First-principles data

At the SevenNet-l3i5 (machine-learned potential) level, Hg₄Se₂Te₃Zn in I4̄m2 shows a bulk modulus of 39 GPa.

According to DFT (r2SCAN), Al₂AsIn₃P₄ in Imm2 has a bulk modulus of 75 GPa.

According to hybrid DFT (HSE06), Ga₂Rh₂Sn in P3̄m1 has a bulk modulus of 150 GPa.

According to DFT (r2SCAN), GeS₄Sn in P4̄2c (using the SnGeSe₄ cell parameters) has a bulk modulus of 14 GPa.

According to MACE-MPA-0 (machine-learned potential), FeMo₅ in C2/m has a bulk modulus of 260 GPa.

At the PET-OMat-S (machine-learned potential) level, Cr₂CuPt₃ in P4/mmm shows a bulk modulus of 200 GPa.

According to PET-MAD-S 1.6 (machine-learned potential), AlAsIn₂P₂ in Cm has a bulk modulus of 66 GPa.

According to DFT (PBEsol), LuWF6 in Fm-3m has a bulk modulus of 98 GPa.

At the SevenNet-0 (machine-learned potential) level, BaSrCu2S2F2 in P4mm shows a bulk modulus of 60 GPa.

At the SevenNet-l3i5 (machine-learned potential) level, Ag₂CuO₄P in P1 shows a bulk modulus of 64 GPa.

At the MACE-MPA-0 (machine-learned potential) level, Mo3Si5C8 in P3m1 shows a bulk modulus of 173 GPa.

According to PET-OMat-S (machine-learned potential), CoRuAl in P3m1 has a bulk modulus of 168 GPa.

According to DFT (r2SCAN), CoIrOs₄Si₂ in P4̄m2 has a bulk modulus of 336 GPa.

At the PET-MAD-S 1.6 (machine-learned potential) level, BiHf₆In in Pm3̄ (using the Ti₆InBi cell parameters) shows a bulk modulus of 202 GPa.

According to PET-MAD-S 1.6 (machine-learned potential), Cs₃F₆Rh in Fm3̄m has a bulk modulus of 36 GPa.

At the hybrid DFT (HSE06) level, Ag2ZnBr2I2 in P1 shows a bulk modulus of 13 GPa.